Calculated properties

indium zinc oxide (amorphous, 1 In per 1 Zn), O atom (neighbours Zn at 1.90 Å (which has 4 O), Zn at 1.96 Å (3 O), In at 2.05 Å (6 O), Zn at 2.29 Å (4 O); 2.52 Å from the defect) at an O vacancy with one H 2.3 Å away (charge -1; as H on metal; the missing O was bonded to 1 In and 3 Zn; the metals nearest to the vacant site are In at 1.9 Å, Zn at 2.0 Å, Zn at 2.2 Å, Zn at 2.2 Å and In at 3.0 Å) / HSE06 on r2SCAN geometries (remark: such values missed their lab check; a learned potential made the glass; it may ionize in a larger cell; metals trap two of the electrons, and in HSE06 such forms are almost never as stable as charge +1) / ¹⁷O C_Q 2.00 MHz / asymmetry parameter of the nuclear quadrupole interaction 0.76
amorphous mixed oxide of indium, gallium and zinc in the atomic proportions 2:3:1, Ga atom (neighbours O at 1.80, 1.87, 1.87 and 1.91 Å; nearest metal Ga at 3.13 Å), defect-free, quenched sample 4 / r2SCAN ΔSCF (remark: not checked against measurements; a learned potential made the glass) / EB(Ga 2p) − ⟨EB(Ga 2p, defect-free film)⟩ 0.38 eV